DFT results

With r²SCAN, we obtain for the (11-20) surface of Hf2PtNiSi2 (R3m) (4.2 Å film) an ionisation energy of 3.95 eV.
Calculations on a 2D slab of LiO$_{2}$Cl (P4$_{2}$/ncm) (2 monolayers) with r2SCAN+D3(BJ) yield an ionisation energy of 5.01 eV.
Calculations on the (0 0 1) InSc$_{2}$N$_{3}$ surface (Cmcm) (t$_{film}$ = 4.5 Å) with r²SCAN yield an ionisation energy of 4.22 eV.
With mBEEF, we obtain for the (11$\bar{2}$0) ZnTe surface (P6$_{4}$22) (t$_{film}$ = 11.4 Å) an ionisation energy of 5.22 eV. Experiment gives ZnTe (F-43m) an ionisation energy of 5.79 eV.
Calculations on the (11-20) surface of ilmenite-type ZnSiO3 (R-3) (9.5 Å film) with r²SCAN yield an ionisation energy of 7.43 eV.
With MS-PBEl, we obtain for the (0 1 0) CdPb$_{2}$SeTe$_{2}$ surface (Imm2) (t$_{film}$ = 12.4 Å) an ionisation energy of 4.28 eV.
With r2SCAN+D3(BJ), we obtain for a 2D slab of VSe$_{2}$ (R3m) (3 monolayers) (remark: doubtful) an ionisation energy of 5.46 eV.
Calculations on the (11$\bar{2}$0) Sr$_{3}$SSe$_{2}$ surface (P$\bar{3}$m1) (t$_{film}$ = 6.5 Å) with DFT-LDA yield an ionisation energy of 3.48 eV.
Calculations on the (1 0 0) AgIBr$_{2}$ surface (C2/m) (t$_{film}$ = 3.7 Å) with r²SCAN yield an ionisation energy of 5.72 eV.
With BEEF-vdW, we obtain for the (11$\bar{2}$0) LaCaAsSe surface (R3m) (t$_{film}$ = 6.4 Å) an ionisation energy of 3.78 eV.
Calculations on the (0 1 0) Pb$_{4}$SSe$_{3}$ surface (C2/m) (t$_{film}$ = 10.7 Å) with HSE yield an ionisation energy of 4.79 eV.
With N12, we obtain for the (1 0 0) rutile PbO$_{2}$ surface (t$_{film}$ = 10.0 Å) an ionisation energy of 7.61 eV.
With HSE, we obtain for the (11$\bar{2}$0) AgLiC$_{2}$ surface (P$\bar{6}$m2) (t$_{film}$ = 9.4 Å) an ionisation energy of 6.66 eV.
Calculations on the (0 0 1) TiZrO$_{4}$ surface (P2$_{1}$) (t$_{film}$ = 15.3 Å) with HSE yield an ionisation energy of 4.69 eV.
Calculations on the (100) surface of Pb4SnSe5 (C2/m) (12.4 Å film) with HSE12 yield an ionisation energy of 4.92 eV.
With GGA-PBEsol, we obtain for the (1 1 0) Cd$_{2}$OSe surface (I$\bar{4}$2d) (t$_{film}$ = 5.9 Å) an ionisation energy of 5.59 eV.